Calculated properties

We ran RPBE//r2SCAN+rVV10 on the etch step *Mo + *F → MoF(g) (the Mo is an adatom, and takes F from the terrace) on Mo(110) at a terrace loading of 0.9 F/nm² (1.12 nm² cell) (remark: not checked against measurements; a higher saddle may lie on the way; the open-shell product is less sure) and found that its effective activation energy E_a,eff (largest uphill climb from any state to a later one, desorption included) is 4.35 eV.

When MgCp2 adsorbed on amorphous InGaZnO4 with 6.9 OH per nm² (coverage 0.86 per nm², intact) is calculated with ωB97M-V//r2SCAN+rVV10 (remark: not checked against measurements; partly dissociated, with a bond stretched by over 18%; one small patch, and a learned potential made the glass; the surface is metastable, as it has a lower form; a bond of the surface opens), the E_slab+ads − E_slab − E_ads,free is -2.09 eV.

We ran DFT-r2SCAN on GaAs (space group F-43m) (in shear on (001) along [100], other stresses relaxed) and found that its strain energy at 21% shear strain is 178.6 meV/atom, its strain energy at 24.5% shear strain is 235.9 meV/atom, its strain energy at 28% shear strain is 296.7 meV/atom, its strain energy at 29.9% shear strain is 330.8 meV/atom, its strain energy at 31.5% shear strain is 359.4 meV/atom and its strain energy at 33.2% shear strain is 390.8 meV/atom.

When an adlayer of N(CH3)2 on Al/Rh-terminated RhAl(110) (1.01 nm² cell) is calculated with RPBE//rev-vdW-DF2 (remark: not checked against measurements; the surface itself rearranges; a forced packing, past saturation), the coverage-dependent average formation energy per adsorbate, θ = 6.9 nm⁻², relative to CH₄, NH₃ and H₂ in the gas phase is 4.16 eV.

We ran r2SCAN-D4//ωB97X-D3(BJ) on the CrO₂F + F⁺ + 2e⁻ channel in the electron ionization of gas-phase CrO₂F₂ (remark: not checked against measurements; the double hybrid and the other functionals disagree) and found that its 0 K thermochemical threshold energy is 22.30 eV.

When the gas-phase dissociative electron attachment e⁻ + ZrCl4(NMe3) → ZrCl3(NMe3) + Cl⁻ is calculated with ωB97M-V//ωB97X-D3(BJ) (remark: not checked against measurements), the 0 K thermochemical threshold energy is 1.07 eV.

We ran RPBE + transition-state theory with r2SCAN vibrations on the Y vacancy on Al-terminated D019 Al3Y(10-11) (ideal cut, lowest-energy termination) (remark: the same calculation in r2SCAN missed its lab check on pure metals' adatoms; its lowest form is Al vacancy plus Al on Y's site; a lower path may exist; this ideal face wouldn't be stable in equilibrium) and found that its log₁₀(D_⊥ / cm² s⁻¹) of the defect at 300 °C, perpendicular to [010] is -29.6, its decimal logarithm of the thickness-weighted surface mass diffusivity δD in cm³/s at 100 °C, across [010], in the stoichiometric crystal is -58.8, its decimal logarithm of the thickness-weighted surface mass diffusivity δD in cm³/s at 300 °C, across [010], in the stoichiometric crystal is -40.7 and its decimal logarithm of the thickness-weighted surface mass diffusivity δD in cm³/s at 400 °C, across [010], in the stoichiometric crystal is -35.7.

When a Zn atom (bonded to 4 O; 3.98 Å from the defect) (the lower in coupling of 2 such) at interstitial H (charge +1; as a hydroxyl; nearest metals Zn at 2.3 Å, In at 2.6 Å, In at 2.8 Å, In at 2.9 Å and Zn at 3.2 Å) in indium zinc oxide (amorphous, 1 In per 2 Zn) is calculated with LAK on r2SCAN geometries (remark: such values missed their lab check; a learned potential made the glass; the sign means little, as η is near 1), the ⁶⁷Zn C_Q is 22.1 MHz.